an extra Cu atom in amorphous La2Hf2O7, charge +1, mean over cells
functional: PBEsol on r²SCAN geometries
remark: not checked against measurements; a learned potential made the glass
barrier to migrate 10 Å from its lowest site: 1.59 eV

Mo atom dissolved interstitially in amorphous SiO2, charge state 0, averaged over cells
functional: r²SCAN+rVV10 on r²SCAN geometries
remark: not checked against measurements; a learned potential made the glass; an electronic state is unsure; charge or spin leaves the guest in some cells
barrier to migrate 10 Å from its lowest site: 2.18 eV